Ir₃Re (P6₃/mmc) / HSE06 / average volume per atom 14.0 A^3/atom